A vanadium substitutional on aluminum in wurtzite aluminium nitride (P6₃mc) (lowest formation energy configuration for each q) was studied in r²SCAN (remark: not checked against measurements), where its trap level E_t − E_v (2+/1+) equals 1.15 eV, its d(E_T − E_V)/dp, +2/+1 level equals 1 meV/GPa and its shift per unit pressure of the (+2/+1) trap depth measured from the conduction band edge, E_C − E_T equals 41 meV/GPa.
Within r²SCAN, a hafnium–beryllium defect pair (Hf_Ga–Be_Ga) in beta-gallium sesquioxide (lowest formation energy configuration for each q) (remark: its two charges lie on unlike sites or axes; one charge would lose its carrier to a band; not checked against measurements) is found to have a trap level E_t − E_v (1+/0) of -0.08 eV, a d(E_T − E_V)/dp, +1/0 level of -11 meV/GPa and a shift per unit pressure of the (+1/0) trap depth measured from the conduction band edge, E_C − E_T of 56 meV/GPa.